Calculated properties

Within ωB97X-D3(BJ), gaseous NbCl5(SMe2) (name: pentachloro(dimethyl sulfide)niobium) is found to have a minimum Nb–Cl distance between central atom and ligand of 2.252 angstrom, a maximum Nb–Cl distance (central atom to ligand) of 2.329 angstrom, a distance between the niobium and sulfur atoms of 2.705 angstrom, a θ_min(Cl–Nb–Cl) of 89 °, a largest angle subtended at Nb by two Cl atoms of 164 ° and a narrowest Cl–Nb–S angle of 82 °.